DFT results

Within r2SCAN, LaPd2Ga4 in Pnma, no. 62 is found to have a mean Bader charge (La) of 1.53 e, a mean Bader charge (Pd) of -0.99 e and a mean Bader charge (Ga) of 0.11 e.
Within r2SCAN, Ba3LaRuIrO9 in P63mc is found to have a mean Bader charge (Ba) of 1.61 e, a mean Bader charge (La) of 2.07 e, a mean Bader charge (Ru) of 1.99 e, a mean Bader charge (Ir) of 1.73 e and a mean Bader charge (O) of -1.18 e.
Within r2SCAN+rVV10, Rb3AgU2Se6 in C2/m, no. 12 is found to have a mean Bader charge (Rb) of 0.79 e, a mean Bader charge (Ag) of 0.43 e, a mean Bader charge (U) of 1.98 e and a mean Bader charge (Se) of -1.12 e.
Ni3AlSi in C2/m, no. 12 was studied in r2SCAN, where its mean Bader charge (Ni) equals -0.79 e, its mean Bader charge (Al) equals 2.01 e and its mean Bader charge (Si) equals 0.36 e.
NdCu4P2 in Pnnm, no. 58 was studied in r2SCAN, where its mean Bader charge (Nd) equals 1.61 e, its mean Bader charge (Cu) equals 0.12 e and its mean Bader charge (P) equals -1.04 e.
Within r2SCAN, FrCuGaF6 in Imma, no. 74 is found to have a mean Bader charge (Fr) of 0.96 e, a mean Bader charge (Cu) of 1.46 e, a mean Bader charge (Ga) of 2.21 e and a mean Bader charge (F) of -0.77 e.
Within r2SCAN+U, Ba2SrNpO6 in P21/c, no. 14 is found to have a mean Bader charge (Ba) of 1.58 e, a mean Bader charge (Sr) of 1.60 e, a mean Bader charge (Np) of 2.77 e and a mean Bader charge (O) of -1.26 e.
YSc2Rh in Pnma, no. 62 was studied in r2SCAN, where its mean Bader charge (Y) equals 1.20 e, its mean Bader charge (Sc) equals 0.93 e and its mean Bader charge (Rh) equals -3.05 e.
Within r2SCAN, Rb2B12H12 in Fm-3, no. 202 is found to have a mean Bader charge (Rb) of 0.89 e, a mean Bader charge (B) of 0.50 e and a mean Bader charge (H) of -0.65 e.
AcAsS3 in Pna21, no. 33 was studied in r2SCAN+rVV10, where its mean Bader charge (Ac) equals 2.13 e, its mean Bader charge (As) equals 0.87 e and its mean Bader charge (S) equals -1.00 e.
Sr2Rh3AuBi4 in P-4m2, no. 115 was studied in r2SCAN+rVV10, where its mean Bader charge (Sr) equals 1.43 e, its mean Bader charge (Rh) equals -0.76 e, its mean Bader charge (Au) equals -0.75 e and its mean Bader charge (Bi) equals 0.05 e.
RuPtP in Pnma, no. 62 was studied in r2SCAN, where its mean Bader charge (Ru) equals 0.17 e, its mean Bader charge (Pt) equals -0.30 e and its mean Bader charge (P) equals 0.13 e.
Within r2SCAN, Ba6Pt2N in P21/c, no. 14 is found to have a mean Bader charge (Ba) of 0.96 e, a mean Bader charge (Pt) of -1.97 e and a mean Bader charge (N) of -1.83 e.
Within r2SCAN, Ba3Pd3Ga8 in Immm, no. 71 is found to have a mean Bader charge (Ba) of 1.22 e, a mean Bader charge (Pd) of -0.77 e and a mean Bader charge (Ga) of -0.17 e.
Within r2SCAN, Nb5VRu4 in P4/mmm, no. 123 is found to have a mean Bader charge (Nb) of 0.88 e, a mean Bader charge (V) of 0.27 e and a mean Bader charge (Ru) of -1.17 e.
Within r2SCAN+rVV10, Cs2AsS5 in P-1 is found to have a mean Bader charge (Cs) of 0.83 e, a mean Bader charge (As) of 1.14 e and a mean Bader charge (S) of -0.56 e.
PaOBrCl in R3m, no. 160 was studied in r2SCAN+rVV10, where its mean Bader charge (Pa) equals 2.55 e, its mean Bader charge (O) equals -1.26 e, its mean Bader charge (Br) equals -0.61 e and its mean Bader charge (Cl) equals -0.68 e.
Y3Ni2Si4 in C2/m, no. 12 was studied in r2SCAN, where its mean Bader charge (Y) equals 1.73 e, its mean Bader charge (Ni) equals -1.05 e and its mean Bader charge (Si) equals -0.77 e.
Zn4Ta2O9 in P-3c1, no. 165 was studied in r2SCAN, where its mean Bader charge (Zn) equals 1.39 e, its mean Bader charge (Ta) equals 2.97 e and its mean Bader charge (O) equals -1.28 e.
Ti2CuZn6 in Cmmm, no. 65 was studied in r2SCAN, where its mean Bader charge (Ti) equals 1.29 e, its mean Bader charge (Cu) equals -0.47 e and its mean Bader charge (Zn) equals -0.35 e.
Sr2ZnGaN in P21/m, no. 11 was studied in r2SCAN, where its mean Bader charge (Sr) equals 1.39 e, its mean Bader charge (Zn) equals -0.05 e, its mean Bader charge (Ga) equals -0.92 e and its mean Bader charge (N) equals -1.80 e.
Within r2SCAN, Sc6ZrIn3 in P21/m, no. 11 is found to have a mean Bader charge (Sc) of 1.12 e, a mean Bader charge (Zr) of -1.23 e and a mean Bader charge (In) of -1.82 e.
Co2HTeO6 in P1, no. 1 was studied in r2SCAN+U, where its mean Bader charge (Co) equals 1.49 e, its mean Bader charge (H) equals 0.63 e, its mean Bader charge (Te) equals 3.38 e and its mean Bader charge (O) equals -1.16 e.
Within r2SCAN+rVV10, LaSb3S6 in P21/m, no. 11 is found to have a mean Bader charge (La) of 1.90 e, a mean Bader charge (Sb) of 1.28 e and a mean Bader charge (S) of -0.96 e.